PET-OMat-S (machine-learned potential) gives InGaAs2 [Pmc21] an average volume per atom of 26.6 Å^3/atom.